Simulation summary

At the r²SCAN level, W at the Σ7 (321)[-111] symmetric tilt grain boundary in fcc Ir (substituting for Ir 2.0 Å from the boundary plane, one solute atom per 0.83 nm²) (remark: this method missed its lab check) shows a solute segregation energy, referenced to a substitutional site in bulk Ir (negative values favour segregation) of 0.03 eV.